[r2SCAN meta-GGA] ScFe2H4 (I41/a): average volume per atom = 7.8 Å³ per atom
[r2SCAN meta-GGA] Zn7In11Ge7P25 (P1, #1): formation energy = -0.31 eV atom⁻¹
[r2SCAN meta-GGA] molybdenum nitride (MoN) (P63/mmc, #194), non-spin-polarized: formation energy = -0.50 eV atom⁻¹; vs experimental value: MoN (phase not stated): formation enthalpy = -70 kJ/mol
[r2SCAN meta-GGA] copper manganese oxide (Cu7Mn2O8) (C2/m, #12): maximum local magnetic moment = 3.00 μB, volume magnetization μ_0M = 0.28 T, unsigned degree of spin polarisation at E_F = 98 %, energy gain of the FM state over the most stable alternative spin configuration = -28 meV per magnetic atom
[r2SCAN+U] beryllium iron fluoride (BeFeF5) (Cmc21, #36): magnetic moment = 0.00 Bohr magnetons per atom
[r2SCAN+rVV10] copper sulfide (Cu2S) (P4212, #90), non-spin-polarized: formation energy = -0.17 eV atom⁻¹; vs experimental value: Cu2S (orthorhombic): formation enthalpy = -0.275 eV/atom (298 K)
[r2SCAN meta-GGA] KNa3Si4 (Cc): magnetic moment = 0.00 Bohr magnetons per atom
[HSE06 hybrid DFT] CsTlOF2 (Cmc21, #36): average volume per atom = 21.5 Å³ per atom